Calculated properties

Q: What does r2SCAN+U give for LiMgAsO4 in Pnma?
A: The B_0 is 88 GPa.

Task: estimate the hybrid DFT (HSE06) result for NaGaTe2 in I4/mcm, tetragonal.
Answer: computed minimum vertical gap between the valence and conduction bands 1.04 eV

Task: estimate the DFT (r2SCAN) result for Li3Al2 in R-3m, rhombohedral.
Answer: net magnetic moment μ 0.0 μB/atom

Task: estimate the DFT (PBEsol) result for PrPtAl in P-62m, hexagonal.
Answer: logarithmic average phonon frequency ω_log 11.7 meV, clean-limit London penetration depth 75 nm, superconducting coherence length in the clean limit 493 nm and twice the first moment of the Eliashberg function α²F(ω) 113 meV²